DFT results

We ran r²SCAN molecular dynamics on the recoil ejection of Cl from the surface of dimerized Si(100) (2×1) precovered with one H per dimer atom and loaded with an additional 3.4 HCl per nm² (kick along the outward normal to the Cl atom, which has 1 Cl-Si bond to the surface and is outermost, 1.18 nm² cell at 0 K, one trajectory after a recoil of 4.685 eV, the departing fragment being the kicked atoms with any ligands that hung on them, less any that have broken away) and found that its normal kinetic energy of the departing fragment at 10.31 fs is 4.06 eV, its normal kinetic energy of the departing fragment at 22.53 fs is 2.82 eV, its normal kinetic energy of the departing fragment at 37.93 fs is 1.48 eV, its normal kinetic energy of the departing fragment at 59.93 fs is 0.27 eV and its normal kinetic energy of the departing fragment at 136.93 fs is 0.01 eV.

We ran r²SCAN molecular dynamics on the recoil ejection of Hf from the surface of reconstructed bare monoclinic HfO₂(001) with O then replaced by S at 8.5 per nm² (kick along the outward normal to the Hf atom, which has 2 Hf-O and 4 Hf-S bonds to the surface and lies 1.38 Å below the highest atom, 1.06 nm² cell at 0 K, one trajectory after a recoil of 14.1 eV, the departing fragment being the kicked atoms with any ligands that hung on them, less any that have broken away) (remark: may be off, as the trajectory didn't conserve energy well) and found that its normal kinetic energy of the departing fragment at 123.25 fs is 4.16 eV, its normal kinetic energy of the departing fragment at 153.25 fs is 1.30 eV, its normal kinetic energy of the departing fragment at 204.25 fs is 0.53 eV and its normal kinetic energy of the departing fragment at 303.25 fs is 0.23 eV.

We ran r²SCAN molecular dynamics on the recoil ejection of AlBr2 from the surface of clean Al(110) surface after addition of 8.9 Br/nm² (one trajectory at 0 K in a 0.90 nm² cell, AlBr₂ recoiling as a unit along the outward normal with 2.983 eV, with 2 Al-Br bonds to the surface and Al 1.16 Å under the highest atom, departing fragment: kicked atoms with clinging ligands, less any broken away) and found that its normal kinetic energy of the departing fragment at 31.23 fs is 2.35 eV, its normal kinetic energy of the departing fragment at 66.3 fs is 1.30 eV and its normal kinetic energy of the departing fragment at 128.63 fs is 0.27 eV.